Calculated properties

InMe3 adsorbed on bare Ge(100), with buckled dimers (p(2×2)), coverage 0.78 per nm², reacted: split into InC2H6 (on Ge) and CH3 (on Ge), 1 In-C bond opened by ωB97M-V//r2SCAN+rVV10 (remark: the same calculation in r2SCAN+rVV10 missed its lab check) -> adsorption energy with surface reaction, referenced to the gas-phase molecule (exothermic negative) -2.51 eV
gas-phase dissociation SiMe2(OSiMe3)2 → (CH3)3SiOSi(CH3)2OSi(CH2)(CH3)2 + H, parent molecule: octamethyltrisiloxane by PBE0-D3(BJ)//ωB97X-D3(BJ) (remark: not checked against measurements) -> D_0 4.17 eV
Zr (P6₃/mmc), 1/3[2-1-10](0001) slip by r2SCAN (remark: not checked against measurements) -> unstable stacking fault energy γ_usf with relaxation only normal to the slip plane 483 mJ/m², u_max/u_slip on the γ-line, with relaxation only perpendicular to the slip plane 0.5, maximum restoring stress, relaxation along the plane normal only 5.34 GPa
amorphous ternary oxide containing gallium and zinc in a mole ratio of 1 to 1, Ga atom (neighbours O at 1.81, 1.83, 1.83 and 1.89 Å; nearest metal Zn at 2.81 Å; 6.13 Å from the defect) at an O vacancy holding one H (charge 0; as H on metal; the missing O was bonded to 1 Ga and 2 Zn; nearest metals Zn at 1.5 Å, Zn at 2.1 Å, Ga at 2.7 Å, Ga at 3.0 Å and Ga at 3.4 Å) by LAK on r2SCAN geometries (remark: not checked against measurements; a learned potential made the glass; the isotropic part lacks core polarization; this form is never the stable one in HSE06) -> A_iso(⁶⁹Ga) 71.5 MHz, smallest-magnitude ⁶⁹Ga A-tensor principal value 68.0 MHz, intermediate-magnitude ⁶⁹Ga A-tensor principal component 68.6 MHz, largest-magnitude principal component of the gallium-69 hyperfine interaction 78.0 MHz